First-principles data

Crystal, Space group, System, Functional, Remark, Result
nickel tungsten oxide, P2/c, "(001)-oriented surface, 4.9-Å-thick slab", DFT-LDA, doubtful, mean distance to the closest neighbouring atom 1.798 Å; slab thickness between the outermost nuclei 4.135 Å; minimum atomic pair distance r_min 1.745 Å
elemental chromium, Im-3m, "(111)-oriented surface, 11.4-Å-thick slab", r2SCAN meta-GGA, -, mean distance to the closest neighbouring atom 2.324 Å; slab thickness between the outermost nuclei 10.12 Å; minimum atomic pair distance r_min 2.185 Å
WC-type niobium(III) nitride, -, "(11-20)-oriented surface, 5.9-Å-thick slab", r2SCAN meta-GGA, -, mean distance to the closest neighbouring atom 2.115 Å; slab thickness between the outermost nuclei 4.230 Å; minimum atomic pair distance r_min 2.053 Å
wurtzite CdO, P63mc, "(11-20) surface, 5.5 Å film", DFT (PBEsol), -, mean distance to the closest neighbouring atom 2.125 Å; slab thickness between the outermost nuclei 3.679 Å; minimum atomic pair distance r_min 2.097 Å
gallium(III) phosphate, I-4, "(100)-oriented surface, 9.9-Å-thick slab", DFT (PBEsol), -, mean distance to the closest neighbouring atom 1.588 Å; slab thickness between the outermost nuclei 9.192 Å; minimum atomic pair distance r_min 1.461 Å
cubic Ag2O, Pn-3m, "(111) surface, 8.1 Å film", r2SCAN meta-GGA, -, mean distance to the closest neighbouring atom 2.063 Å; slab thickness between the outermost nuclei 6.762 Å; minimum atomic pair distance r_min 2.032 Å
argutite (germanium oxide), -, "(110)-oriented surface, 9.4-Å-thick slab", DFT (PBEsol), -, mean distance to the closest neighbouring atom 1.851 Å; slab thickness between the outermost nuclei 8.720 Å; minimum atomic pair distance r_min 1.804 Å
TiPtSi, Pnma, "(001) surface, 11.1 Å film", DFT (PBE), -, mean distance to the closest neighbouring atom 2.488 Å; slab thickness between the outermost nuclei 9.600 Å; minimum atomic pair distance r_min 2.388 Å
CeAsS, P4/nmm, "(100)-oriented surface, 5.9-Å-thick slab", DFT (PBE), -, mean distance to the closest neighbouring atom 2.749 Å; slab thickness between the outermost nuclei 3.862 Å; minimum atomic pair distance r_min 2.714 Å
Cd5S2Se2Te, I-4m2, "(100) surface, 6.5 Å film", r2SCAN meta-GGA, -, mean distance to the closest neighbouring atom 2.580 Å; slab thickness between the outermost nuclei 5.038 Å; minimum atomic pair distance r_min 2.492 Å
Ga2PSb, P3m1, "(11-20)-oriented surface, 4.1-Å-thick slab", DFT (PBEsol), -, mean distance to the closest neighbouring atom 2.369 Å; slab thickness between the outermost nuclei 2.958 Å; minimum atomic pair distance r_min 2.292 Å
AuCu3, -, "(111)-oriented slab, ~11 Å thick, outermost Cu replaced by Ag", DFT (PBEsol), -, mean distance to the closest neighbouring atom 2.614 Å; vertical distance between the top and bottom atoms 9.194 Å; first-neighbor distance from a substitutional site to the film's host atoms 2.646 Å
yttrium monosulphide, -, "(001)-oriented slab, ~11 Å thick, outermost Y replaced by La", DFT (PBEsol), -, mean distance to the closest neighbouring atom 2.739 Å; vertical distance between the top and bottom atoms 8.705 Å; first-neighbor distance from a substitutional site to the film's host atoms 2.739 Å
β-Sn3N4, P63/m, "(0001) surface, 6.9 Å film", DFT (PBE), -, mean distance to the closest neighbouring atom 2.011 Å; slab thickness between the outermost nuclei 5.964 Å; minimum atomic pair distance r_min 1.974 Å
MoGe, P6/mmm, "(10-10) surface, 10.9 Å film", DFT (PBE), -, mean distance to the closest neighbouring atom 2.609 Å; slab thickness between the outermost nuclei 9.353 Å; minimum atomic pair distance r_min 2.537 Å
TaW, Cmmm, "(010) surface, 11.6 Å film", DFT (PBE), -, mean distance to the closest neighbouring atom 2.760 Å; slab thickness between the outermost nuclei 9.287 Å; minimum atomic pair distance r_min 2.711 Å
TaWC, P3m1, "(11-20)-oriented surface, 6.1-Å-thick slab", DFT (PBEsol), -, mean distance to the closest neighbouring atom 2.084 Å; slab thickness between the outermost nuclei 4.654 Å; minimum atomic pair distance r_min 2.035 Å
Ga3Al2As5, Imm2, "(100)-oriented surface, 8.1-Å-thick slab", DFT (PBE), -, mean distance to the closest neighbouring atom 2.470 Å; slab thickness between the outermost nuclei 6.633 Å; minimum atomic pair distance r_min 2.449 Å
gamma titanium monoaluminide, -, "(110)-oriented surface, 6.0-Å-thick slab", DFT (PBE), -, mean distance to the closest neighbouring atom 2.803 Å; slab thickness between the outermost nuclei 3.972 Å; minimum atomic pair distance r_min 2.791 Å
TiNbB2, Amm2, "(010)-oriented surface, 4.9-Å-thick slab", DFT (PBE), -, mean distance to the closest neighbouring atom 2.038 Å; slab thickness between the outermost nuclei 3.151 Å; minimum atomic pair distance r_min 1.742 Å
Pb2SeTe, R-3m, "(11-20) surface, 6.6 Å film", DFT-LDA, -, mean distance to the closest neighbouring atom 2.981 Å; slab thickness between the outermost nuclei 4.445 Å; minimum atomic pair distance r_min 2.924 Å
AlYO3, P3m1, "(11-20)-oriented surface, 8.3-Å-thick slab", DFT (PBEsol), -, mean distance to the closest neighbouring atom 1.881 Å; slab thickness between the outermost nuclei 6.948 Å; minimum atomic pair distance r_min 1.698 Å
HfZrN2, I41/amd, "(001)-oriented surface, 9.0-Å-thick slab", DFT (PBEsol), -, mean distance to the closest neighbouring atom 2.193 Å; slab thickness between the outermost nuclei 6.941 Å; minimum atomic pair distance r_min 2.102 Å
Fe2Ni, P-3m1, "(10-10)-oriented surface, 10.1-Å-thick slab", DFT-LDA, -, mean distance to the closest neighbouring atom 2.312 Å; slab thickness between the outermost nuclei 8.796 Å; minimum atomic pair distance r_min 2.240 Å
TiAl2, -, "(001) film, about 12 Å thick, with Pt for the outermost Al", DFT (PBEsol), -, mean distance to the closest neighbouring atom 2.672 Å; vertical distance between the top and bottom atoms 10.11 Å; first-neighbor distance from a substitutional site to the film's host atoms 2.583 Å
brookite (titanium(IV) oxide), -, "(010)-oriented surface, 4.6-Å-thick slab", DFT (PBE), -, mean distance to the closest neighbouring atom 1.831 Å; slab thickness between the outermost nuclei 3.980 Å; minimum atomic pair distance r_min 1.816 Å
α-Bi2Pd, -, "(001)-oriented surface, 22.4-Å-thick slab", DFT (PBE), -, mean distance to the closest neighbouring atom 2.857 Å; slab thickness between the outermost nuclei 20.06 Å; minimum atomic pair distance r_min 2.814 Å
Al3PAs2, Cc, "(010)-oriented surface, 17.9-Å-thick slab", DFT (PBEsol), -, mean distance to the closest neighbouring atom 2.389 Å; slab thickness between the outermost nuclei 16.36 Å; minimum atomic pair distance r_min 2.327 Å
InGaAl2P4, R3m, "(11-20)-oriented surface, 7.9-Å-thick slab", DFT (PBEsol), -, mean distance to the closest neighbouring atom 2.359 Å; slab thickness between the outermost nuclei 6.794 Å; minimum atomic pair distance r_min 2.316 Å
S-phase MgCuAl2, -, "(001)-oriented surface, 10.6-Å-thick slab", r2SCAN meta-GGA, -, mean distance to the closest neighbouring atom 2.518 Å; slab thickness between the outermost nuclei 9.663 Å; minimum atomic pair distance r_min 2.452 Å
TlSbPBr, R3m, "(11-20)-oriented surface, 6.0-Å-thick slab", DFT (PBEsol), -, mean distance to the closest neighbouring atom 2.698 Å; slab thickness between the outermost nuclei 4.884 Å; minimum atomic pair distance r_min 2.530 Å
NiAg2Al3, P4/mmm, "(110)-oriented surface, 8.4-Å-thick slab", DFT (PBE), -, mean distance to the closest neighbouring atom 2.630 Å; slab thickness between the outermost nuclei 6.476 Å; minimum atomic pair distance r_min 2.417 Å